First-principles data

1. F on N's site near the interface of Si3N4 on the polar faces of GaN, 6.1 Å into the GaN from interface 1, the Ga face, (0001), of GaN against Si3N4: HISS (remark: one site in one model; the same calculation in HSE06 missed its lab check) Et − Ev (+2/0), GaN 3.06 eV
2. S substituted for the threefold-coordinated N of a dangling bond backed by three Ga, near the interface of SiO2 with the polar faces of GaN, N-face GaN(000-1)/SiO2, interface no. 2, 1.1 Å on the GaN side: TASK (remark: one site in one model; one charge is only metastable; the same calculation in HSE06 missed its lab check) Et − Ev (+1/0), GaN -0.14 eV